Ag1 Sb1 Sr1 (No. 11) was studied in r2SCAN+rVV10, where its 4d orbital population per Ag atom (occupied states) equals 9.9, its band center ε_4d − E_VBM of occupied Ag states equals -5.10 eV, its 5s orbital population per Sb atom (occupied states) equals 1.7, its band center ε_5s − E_VBM of occupied Sb states equals -9.64 eV, its 5p orbital population per Sb atom (occupied states) equals 4.6 and its band center ε_5p − E_VBM of occupied Sb states equals -2.54 eV.

Within r2SCAN+U, F2 Mn3 Np1 O6 (No. 12) is found to have a volume of 12.3 Å³ per atom.

Ca2 Ge1 In3 Ir2 (No. 8) was studied in r2SCAN, where its abs. cross section per particle volume (small sphere in water, 400–700 nm) equals 20 μm²/μm³ and its abs. cross section per particle volume (small sphere in water, 700–1350 nm) equals 5.9 μm²/μm³.

Within r2SCAN+rVV10, C2H6Br2SSe (No. 14) is found to have an electric field gradient (EFG) Vzz at selenium nuclei of -88.0 ×10²¹ V/m², an EFG asymmetry parameter η at the Se site of 0.15, an electric field gradient (EFG) Vzz at sulfur nuclei of -17.0 ×10²¹ V/m², an EFG asymmetry parameter η at the S site of 0.04, a S quadrupolar coupling magnitude of 28.5 MHz and a highest pure quadrupole resonance frequency of sulfur of 14.3 MHz.

Within r2SCAN shifted to the HSE06 gap, Ba3 Gd4 O9 (No. 155) is found to have a refractive index n (λ → ∞) of 1.96, an electronic dielectric constant of 3.85, a n at 589 nm of 2.00, an optical birefringence (λ → ∞) of 0.012, a birefringence at a wavelength of 589 nm of 0.015 and an Abbe coefficient of 35.

Au1 Ce1 K1 S3 (No. 63) was studied in HSE06, where its computed band-gap energy equals 1.80 eV.

Within r2SCAN, Ba4 In5 Sn1 Sr1 (No. 187) is found to have a 5p orbital population per Ba atom (occupied states) of 6.0, an occupied Ba 5p band center relative to the Fermi level of -14.33 eV, a 5s orbital population per In atom (occupied states) of 1.3, an occupied In 5s band center relative to the Fermi level of -5.25 eV, a 5p orbital population per In atom (occupied states) of 2.6 and an occupied In 5p band center relative to the Fermi level of -2.16 eV.

Within r2SCAN+rVV10, Ca4PbBiF (Cmcm) is found to have an E above hull of 33 meV/atom, an atomisation energy per atom of 3.78 eV per atom, a D_calc of 5.16 g/cc and a spin-orbit-corrected formation energy per atom of -1.575 eV per atom.

Within r2SCAN, Ga1 Hf1 In2 (No. 139) is found to have a computed fundamental gap including spin–orbit effects of 0.00 eV.

KTl2RuBr6 (R-3) was studied in r2SCAN+rVV10, where its volume equals 31.9 Å³ per atom.

Within r2SCAN shifted to the HSE06 gap, CaGdCuSe2S (Cmcm) is found to have a refractive index for 589 nm light polarised parallel to the a-axis of 2.89, a refractive index for 589 nm light polarised parallel to the b-axis of 2.83 and a refractive index along the c axis at 589 nm of 2.84.

Within r2SCAN, In2 Mg1 Rh4 Sc1 (No. 123) is found to have a volume of 15.9 Å³ per atom.

Within r2SCAN, Nb2 Ti3 Zr2 (No. 12) is found to have a ⟨q_Bader⟩(Zr) of 0.47 e, a ⟨q_Bader⟩(Ti) of 0.58 e and a ⟨q_Bader⟩(Nb) of -1.33 e.

Co2 Mg1 Sn4 (No. 166) was studied in r2SCAN, where its stiffness matrix element C11 equals 147 GPa, its stiffness matrix element C12 equals 56.7 GPa, its stiffness matrix element C13 equals 53.4 GPa, its stiffness matrix element C33 equals 130 GPa, its stiffness matrix element C44 equals 47.1 GPa and its stiffness matrix element C14 equals -10.1 GPa.

CaAg2Bi2 (Cmcm) was studied in r2SCAN+rVV10, where its 4d orbital population per Ag atom (occupied states) equals 9.9, its occupied Ag 4d band center relative to the Fermi level equals -4.74 eV, its 6s orbital population per Bi atom (occupied states) equals 1.9, its occupied Bi 6s band center relative to the Fermi level equals -10.85 eV, its 6p orbital population per Bi atom (occupied states) equals 3.8 and its occupied Bi 6p band center relative to the Fermi level equals -2.39 eV.

Co1 La4 Ru1 (No. 14) was studied in r2SCAN, where its reflectivity for light of wavelength 450 nm equals 53 %, its reflectivity for light of wavelength 550 nm equals 55 %, its reflectivity for light of wavelength 633 nm equals 58 % and its reflectivity for light of wavelength 650 nm equals 58 %.

Ir2ZnSi (P4/mmm) was studied in r2SCAN, where its volume equals 13.3 Å³ per atom.

Al1 La6 Y1 (No. 123) was studied in r2SCAN, where its stiffness matrix element C11 equals 49.5 GPa, its stiffness matrix element C12 equals 25.3 GPa, its stiffness matrix element C13 equals 22.6 GPa, its stiffness matrix element C33 equals 45.8 GPa, its stiffness matrix element C44 equals 21.7 GPa and its stiffness matrix element C66 equals 27.6 GPa.

Mn5TiO12 (C2/m) was studied in r2SCAN+U+rVV10, where its volume equals 10.6 Å³ per atom.

Within r2SCAN, As1 Nb3 O24 P6 (No. 146) is found to have a compression modulus of 53 GPa.

Pd4 Pt5 Zn2 (No. 12) was studied in r2SCAN, where its stiffness matrix element C44 equals 73.9 GPa, its stiffness matrix element C55 equals 50.4 GPa, its stiffness matrix element C66 equals 48.2 GPa, its stiffness matrix element C15 equals 14.5 GPa, its stiffness matrix element C25 equals 9.7 GPa and its stiffness matrix element C35 equals -24.8 GPa.

Bi2 K1 (No. 227) was studied in r2SCAN+rVV10, where its electric field gradient (EFG) Vzz at potassium nuclei equals 0.00 ×10²¹ V/m², its electric field gradient (EFG) Vzz at bismuth nuclei equals 48.0 ×10²¹ V/m², its EFG asymmetry parameter η at the Bi site equals 0.00, its Bi quadrupolar coupling magnitude equals 490 MHz and its highest pure quadrupole resonance frequency of bismuth equals 81.7 MHz.

Within r2SCAN, Al2 Be1 S4 (No. 82) is found to have an E above hull of 8 meV/atom, an atomisation energy per atom of 4.50 eV per atom and a D_calc of 2.37 g/cc.

Cu1 Ir2 La4 (No. 12) was studied in r2SCAN, where its ⟨q_Bader⟩(La) equals 1.12 e, its ⟨q_Bader⟩(Ir) equals -1.91 e and its ⟨q_Bader⟩(Cu) equals -0.66 e.